DFT results

1. L12 CoPd$_{3}$ (111) surface, 8.9-Å-thick slab: PET-OMat-S (machine-learned potential) surface energy per unit area 1.41 J/m2
2. orthorhombic MgSiN$_{2}$ (010) surface (space group Pna2$_{1}$), 6.5-Å-thick slab: PET-OMat-S+D3(BJ) (machine-learned potential) surface energy per unit area 2.41 J/m2
3. SiC (space group Pmma), (100) surface, 4.5 Å film: DFT-r2SCAN surface energy per unit area 1.92 J/m2 [observed: SiC (hexagonal, P63mc): mean surface energy 3 J/m²]
4. Cu (space group Fm-3m), (110) surface, 8.8 Å film: DFT-PBEsol surface energy per unit area 1.92 J/m2 [observed: Cu (Fm-3m): mean surface energy 1.67 J/m² (near melting point)]